Calculations on SnO2 (P42/mnm) doped on the Sn site at an atomic ratio Sb/(Sb + Sn) = 2.08% (5.7×10²⁰ cm⁻³) (regularly spaced neutral dopants, constrained to the pristine r2SCAN cell, no SO coupling) with TASK on r2SCAN geometries (remark: the same calculation in HSE06 missed its lab check) yield a theoretical ΔEg (undoped host, same electron density, jellium background) of -0.010 eV, an optical band gap widening (undoped host, same electron concentration, jellium background) of 0.949 eV, an optical mass m_opt with the donors replaced by host atoms and jellium at the same free-electron count of 0.357 m_e and an unscreened Drude plasma energy with the dopants replaced by jellium at the same free-electron density of 1.49 eV.
With PBE0-D3(BJ)//ωB97X-D3(BJ), we obtain for the gas-phase reaction Hf(CH3)2Cp2 + B(OH)(OSiH3)2 → Hf(OB(OSiH3)2)(CH3)Cp2 + CH4 (second reactant: a molecular model of boron's hydroxyl; surface modeled: silica) (remark: not checked against measurements) a heat of reaction ΔH at 298 K of -179.9 kJ/mol.
Calculations on a Zn-on-Al substitution (ZnAl) in aluminum nitride (charge state -1, free-carrier scattering neglected, defect concentration 1 × 10²⁰ cm⁻³, directionally averaged) with PBEsol (partly with r2SCAN force constants) + T-matrix and Boltzmann transport (remark: the same calculation in r2SCAN missed its lab check on dopants that give free carriers; the defect's scattering is probably a little low) yield a κph at 300 K for a 20 nm phonon-boundary scattering length of 28.2 W m⁻¹ K⁻¹, a κph at 300 K for a 100 nm phonon-boundary scattering length of 58.3 W m⁻¹ K⁻¹ and a κph at 300 K for a 1000 nm phonon-boundary scattering length of 96.8 W m⁻¹ K⁻¹.
With r2SCAN meta-GGA, we obtain for the Σ29 (520)[001] symmetric tilt grain boundary in diamond-cubic C a minimum C-C separation of 1.47 Å.
Calculations on wurtzite AlN with Sc on 33.3% of the cation sites ((0001) film at 0% biaxial strain, one quasi-random Al32Sc16N48 cell, single domain) with r2SCAN+rVV10 (remark: not checked against measurements) yield an out-of-plane d33,f of a substrate-clamped film of 12.06 pm/V.
With DFT-LDA, we obtain for rutile TiO2 with 2 Al_Ti and 1 V_O per 16-f.u. cell ((001) film, biaxial strain ε = +2%, minimum-energy configuration among those sampled, Cm space group, ideal rutile coordinates with a ≤ b) (remark: not checked against measurements; the rutile cell can't hold a distortion that may lower it; the cell is polar, so this may be a frozen ferroelectric's response; undoped rutile TiO2 comes out much too soft; includes local shifts around the defects) an ionic polarization calculated from formal charges of 8.2 μC/cm2.
With PBEsol ΔSCF on r2SCAN+rVV10 geometries, we obtain for a surface Si atom (bonded to 2 Si and 4 Ti, and to O of the adsorbate; level with the adsorbate-free surface's top heavy atom) beside intact adsorbed O2 on bare C54-TiSi2(001) (coverage 0.64 per nm²) (remark: its lab check passed, but had no case like this; the thin slab distorts; the surface is metastable, as it has a lower form; at best metastable, as a reacted form is lower) a Si 2p3/2 binding energy (referenced to the Fermi level, calibrated to one measured line) of 99.91 eV and a Si 2p3/2 BE shift from the substrate signal of 0.75 eV.
Calculations on a Ga atom (neighbours O at 1.84, 1.85, 1.89 and 1.92 Å; nearest metal Zn at 3.03 Å; 4.39 Å from the defect) at an O vacancy (charge +1; the missing O was bonded to 1 In and 2 Ga; nearest metals Ga at 1.8 Å, Ga at 2.0 Å, In at 2.3 Å, Ga at 3.4 Å and Zn at 3.6 Å) in amorphous In-Ga-Zn oxide (In:Ga:Zn = 2:3:1) with r2SCAN meta-GGA (remark: not checked against measurements; a learned potential made the glass; this method's Ga and In couplings were 30 to 70% too small in two measured radicals; the isotropic part lacks core polarization; this form is never the stable one in HSE06) yield an a_iso for ⁶⁹Ga of 85.4 MHz, a smallest-magnitude principal component of the ⁶⁹Ga HFC tensor of 82.8 MHz, a gallium-69 principal hyperfine parameter A of intermediate magnitude of 83.1 MHz and a largest-magnitude principal value of the ⁶⁹Ga hyperfine tensor of 90.3 MHz.
With PBE0-D3(BJ)//ωB97X-D3(BJ), we obtain for the reactant complex of the gas-phase ligand exchange MoH2Cp2 + Al(CH3)3 → MoH2(CH3)Cp + Al(CH3)2Cp (singlet) (remark: not checked against measurements) a 298 K enthalpy referenced to the isolated reactants of -74.1 kJ/mol.
With transition-state theory on rev-vdW-DF2//r2SCAN+rVV10, we obtain for the reaction O-H* + CoCp2 → O-Co(C5H5)* + CpH (CoCp2 = bis(cyclopentadienyl)cobalt) at a full inhibitor layer of bis(dimethylamino)dimethylsilane (bound by SiMe2(NMe2)2 + H* → SiC4H12N* + C2H7N; 2.1 per nm²) on a-SiO2 slab with 4.1 surface OH per nm² (10 Pa gas pressure, 1.45 nm² cell) (remark: not checked against measurements; one patch of a glass that a learned potential made; the slab has a lower form; with estimated vibrations) a log10(net TOF / s⁻¹) at 150 °C, without competing reactions of -25.1, a log10(net TOF / s⁻¹) at 250 °C, without competing reactions of -20.5 and a log10(net TOF / s⁻¹) at 350 °C, without competing reactions of -17.4.
With rev-vdW-DF2, we obtain for gaseous Al2(dmap)2(Me)4 (from the crystal with space group P21/c, 4 formula units per primitive cell, hypothetical packing copied from the In analogue, an ordered model of a disordered crystal) a molecular dipole moment of 0.00 D, a d_avg(Al–O) of 1.910 Å, a d_avg(Al–C) of 1.990 Å and a d_avg(Al–N) of 2.431 Å.
With rev-vdW-DF2, we obtain for the reaction Ni(CO)3* → Ni(CO)2* + CO* on Ni/Si-terminated NiSi(010) (axes b < a < c) a stretched Ni-C bond length in the TS geometry (bond breaking) of 3.15 Å, a rigid-slab imaginary frequency at the first-order saddle point, given as a positive number of 69 cm^-1, a Q_ads^TS (Bader, net) of -0.94 e and a zero-point energy correction to the forward activation energy of -0.02 eV.
With transition-state theory on optB88-vdW//r2SCAN+rVV10 (no better than guessing on published processes), we obtain for the initial uptake of bis(ethylcyclopentadienyl)ruthenium after the inhibitor tris(dimethylamino)(methyl)silane (100 Pa; a layer with a one-molecule gap in each cell wherever it stays, which leaves SiOCH with none) on bare Cu(111) vs. methylated a-SiO2 as a SiOCH model (2.8 nm⁻² Si-CH3, 1.4 nm⁻² OH) (precursor partial pressure 10 Pa) (remark: r2SCAN+rVV10 missed its lab check on sticking probabilities; first steps on ideal surfaces, not a film's selectivity; one patch of a glass that a learned potential made; the limits are for a further step that takes 1 s or no time; the slab may have a lower form; this approach missed its lab check on selectivity; uptake on Cu(111) may be too high; uptake on SiOCH may be too high) a lower limit of log10 r_uptake(Cu(111)) − log10 r_uptake(SiOCH) at 150 °C of 9.4, a lower limit of log10 r_uptake(Cu(111)) − log10 r_uptake(SiOCH) at 250 °C of 9.8, a lower limit of log10 r_uptake(Cu(111)) − log10 r_uptake(SiOCH) at 350 °C of 7.6, an upper limit of log10(R_Cu(111)/R_SiOCH) for uptake at 150 °C of 18.1, an upper limit of log10(R_Cu(111)/R_SiOCH) for uptake at 250 °C of 13.2 and an upper limit of log10(R_Cu(111)/R_SiOCH) for uptake at 350 °C of 10.4.
With r2SCAN-D4//PBE0-D3(BJ), we obtain for the gas-phase reaction Rh(EtCp)(cod) + H2 → RhH(cod) + EtCpH (cod: 1,5-cyclooctadiene) (remark: not checked against measurements; the saddle lies below the separated products; oxidative addition wasn't searched) an enthalpy of activation, ΔH‡, at T = 298 K for a single step, with separated reactants as the zero of enthalpy of 136.4 kJ/mol.
Calculations on Al substituting for Si at the coincidence interface of Si-terminated CoSi2(111) with β-Si3N4(0001) (substituting on the most compressed Si site, one solute atom per 0.49 nm², matched at 4:1 surface cells, rotated by 0°, Si3N4 strained by -1.2% and -1.2%) with r2SCAN meta-GGA (remark: not checked against measurements; an idealized interface, with no sites tried inside the Si3N4) yield a segregation energy relative to a substitutional site in bulk CoSi2 (negative = favorable segregation) of -0.04 eV.
With PBEsol on HSE06 geometries, we obtain for a Si dangling bond (backed by three O) (charge -1; 4.7 Å into the amorphous SiO2 from the interface at the Si face (0001) of 4H-SiC; nearest its centre are Si at 0.0 Å, O at 1.7 Å and O at 1.7 Å) in a stack of 4H-SiC slab with SiO2-covered polar surfaces (remark: atoms' shifts narrowly missed their lab check; one small model of the interface) a defect-induced O 1s BE shift in the initial-state approximation (one atom, 3.1 Å from the defect center) of -0.78 eV, a defect-induced O 1s BE shift in the initial-state approximation (one atom, 3.5 Å from the defect center) of -0.88 eV, a defect-induced O 1s core-level binding energy shift (initial-state approximation, single atom at 3.6 Å from the defect centre, 3rd highest in value of 3 groups there) of -0.87 eV, an initial-state contribution to the defect-induced O 1s binding-energy shift ΔEB of an individual atom 3.6 Å from the defect center (algebraically 2nd highest of 3 distinct shifts at that distance) of -0.74 eV, a defect-induced O 1s core-level binding energy shift (initial-state approximation, single atom at 3.6 Å from the defect centre, highest-valued of 3 groups there) of -0.66 eV and a defect-induced O 1s BE shift in the initial-state approximation (one atom, 3.7 Å from the defect center) of -0.82 eV.
Calculations on rutile-phase TiO2 ((110) film strained 50% of the way to the lattice of SnO2, space group Ima2, the ideal rutile cell's axes a ≤ b, single domain at 0 K and fixed strain) with r2SCAN+rVV10 with PBEsol's Born charges and ε∞ (remark: this method missed its lab check; the cell is polar, so this may be a frozen ferroelectric's response; undoped rutile TiO2 comes out much too soft) yield a lowest principal value of the static dielectric constant κ of 99.5, an intermediate principal static dielectric constant of 180 and a maximum static dielectric eigenvalue ε_max of 630.
With r2SCAN with HSE06 band edges, we obtain for a Sn-on-Y substitution (SnY) in Y3Al5O12 garnet (remark: a further charge may be stable; this method missed its lab check) a highest stable charge state of 1 e and a lowest stable charge state q of -1 e.
Calculations on a C atom (bonded to 3 F and C) of intact adsorbed CF3COOH on pristine α-Al2O3(0001) (adsorbed at a surface density of 0.73 × 10¹⁴ per cm²) with r2SCAN ΔSCF on r2SCAN+rVV10 geometries (remark: not checked against measurements; at best metastable, as a reacted form is lower; a bond of the surface opens; less sure, as electrons probably drifted into a level that the hole pulls down) yield a C 1s binding energy minus that of C bonded to 3 F and C in gaseous CF3COOH of -1.62 eV and a relaxation contribution to the C 1s chemical shift, referenced to carbon bonded to 3 F and one C in the free CF3COOH molecule of -1.48 eV.
With ωB97M-V//ωB97X-D3(BJ), we obtain for Cl loss from GaFCl2⁺ to give GaFCl⁺ in the gas phase (remark: not checked against measurements) a 0 K dissociation energy of 1.02 eV.
With r2SCAN with a full core hole, we obtain for an O atom (of a hydroxyl; neighbours Zn at 2.03 Å (which has 5 O), Zn at 2.10 Å (4 O), In at 2.23 Å (5 O); H at 0.976 Å; 0.98 Å from the defect) at interstitial H (charge +1; as a hydroxyl; nearest metals Zn at 2.5 Å, Zn at 2.6 Å, In at 2.8 Å, Zn at 2.9 Å and Zn at 3.0 Å) in amorphous mixed oxide of indium, gallium and zinc in the atomic proportions 2:1:2 (1 eV line broadening, absolute energy scale set by the measured peak of ZnO) (remark: not checked against measurements; a learned potential made the glass) an O K-edge absorption cross section at the 1st of 3 peaks of 1.32 Mb, an O K-edge absorption cross section at the 2nd of 3 peaks of 1.16 Mb and a σ_peak (O K-edge XAS, peak 3 of 3) of 0.38 Mb.
With HSE06 on r2SCAN geometries, we obtain for a Zn atom (bonded to 4 O; 3.82 Å from the defect) at an O vacancy holding one H (charge -1; as H on metal; the missing O was bonded to 2 In and 1 Ga; nearest metals Ga at 1.6 Å, In at 2.1 Å, In at 2.7 Å, Ga at 3.5 Å and Ga at 3.6 Å) in InGaZnO4 quenched into the amorphous state at 270 K ps⁻¹ (remark: such values missed their lab check; a learned potential made the glass; it may ionize in a larger cell; metals trap two of the electrons, and in HSE06 such forms are almost never as stable as charge +1) a zinc-67 quadrupolar coupling C_Q of 13.3 MHz.
Calculations on Si on Ga's site with added H near the interface of amorphous HfO2 on amorphous InGa3Zn2O8 (3.0 Å into the amorphous InGa3Zn2O8 from interface 1) with HISS (remark: one site in one model; shallow levels aren't counted) yield an only stable charge state within the gap of amorphous InGa3Zn2O8 of 2 e.
Calculations on RuCl2(CO)3* + H* → RuCl(CO)3* + HCl* on Ru/Si-terminated CsCl-type RuSi(110) with harmonic transition-state theory on RPBE//rev-vdW-DF2 yield a lg(kf/s⁻¹) at 200 °C, site-normalised, unit coverages of 4.5, a lg(kf/s⁻¹) at 300 °C, site-normalised, unit coverages of 6.1, a lg(kf/s⁻¹) at 400 °C, site-normalised, unit coverages of 7.2 and a lg(k_rev/s⁻¹) at 300 °C, site-normalised, unit coverages of 8.5.
Calculations on a C atom (bonded to H, N and C, and to N of the surface; one of 2 alike) of intact adsorbed pyridine on beta-Si3N4 (0001) (clean surface) (adsorbed at a surface density of 0.67 × 10¹⁴ per cm²) with r2SCAN ΔSCF on r2SCAN+rVV10 geometries (remark: its lab check passed, but had no case like this; the surface is metastable, as it has a lower form) yield a binding energy Eb of the carbon 1s level with respect to the vacuum level of the surface without adsorbates (calibrated to one measured line) of 291.71 eV.
Calculations on a freestanding Hf0.5Zr0.5O2 membrane with (111) faces and 8 cation layers, derived from the monoclinic P21/c polymorph (alternating planes of hafnium and zirconium, lateral lattice allowed to relax, areas as originally cut, pristine surfaces) with r2SCAN+rVV10 (remark: not checked against measurements) yield an average bond length d_avg of O coordinated to 2 metal atoms at the surface with higher E_vac of 1.99 Å, a mean QTAIM charge of O coordinated by 2 cations at the surface with the higher vacuum level of -1.26 e, an average bond length d_avg of O coordinated to 3 metal atoms at the surface with higher E_vac of 2.14 Å, a mean QTAIM charge of O coordinated by 3 cations at the surface with the higher vacuum level of -1.33 e, an average bond length d_avg of O coordinated to 4 metal atoms at the surface with higher E_vac of 2.20 Å and a mean QTAIM charge of O coordinated by 4 cations at the surface with the higher vacuum level of -1.34 e.
With rev-vdW-DF2, we obtain for the H-transfer step from adsorbed WHBr to the W(110) surface, WHBr* → WBr* + H* (remark: this method missed its lab check) an intrinsic activation energy of the surface step, from the adsorbed reactant of 0.61 eV.
Calculations on calcium- and hafnium-codoped wurtzite GaN, with 4.17% and 4.17% of cation sites occupied, respectively (fully relaxed Ga44Ca2Hf2N48 supercell, one special quasi-random structure) with HSE06 hybrid DFT (remark: not checked against measurements) yield an electromechanical coupling coefficient k_t² of 2.8 %.
With LAK on r2SCAN geometries, we obtain for an O atom (bonded to 3 In and 1 Zn; 3.59 Å from the defect) at interstitial H (charge -1; as a hydroxyl; nearest metals Zn at 2.5 Å, In at 2.6 Å, In at 2.6 Å, Ga at 2.7 Å and Zn at 2.9 Å) in amorphous mixed oxide of indium, gallium and zinc in the atomic proportions 5:1:6 (remark: such values missed their lab check; a learned potential made the glass; it may ionize in a larger cell; metals trap two of the electrons, and in HSE06 such forms are almost never as stable as charge +1; the sign means little, as η is near 1) a NQCC C_Q for ¹⁷O of 2.41 MHz.
With r2SCAN meta-GGA, we obtain for oxygen vacancy in amorphous In–Ga–Zn–O (In:Ga:Zn = 1:4:1) (site mean) (remark: a learned potential made the glass; not checked against measurements) a lowest single-hop vacancy migration barrier, charge +2 of 0.73 eV.
Calculations on the gas-phase reaction Pt(acac)2 → Pt(CH3C(O)CHCO)(acac) + CH3 (acac: acetylacetonate) with PBE0-D3(BJ) (remark: not checked against measurements) yield a ΔH_rxn at 298 K of 320.7 kJ/mol and a ΔS_rxn (298 K, 1 bar) of 186 J/(mol K).
With harmonic transition-state theory on optB88-vdW//rev-vdW-DF2, we obtain for the reaction AlCpCl2* → AlCpCl* + Cl* on Al/Co-terminated CoAl(110) (remark: the same calculation in rev-vdW-DF2 missed its lab check on barriers) a decadic logarithm of the forward rate coefficient in s⁻¹ at 200 °C of 11.5, a decadic logarithm of the forward rate coefficient in s⁻¹ at 300 °C of 11.7, a decadic logarithm of the forward rate coefficient in s⁻¹ at 400 °C of 11.8, a lg(k_rev/s⁻¹) at 300 °C, site-normalised, unit coverages of 10.7 and a log10 of the reactive sticking coefficient at 300 °C of 0.0.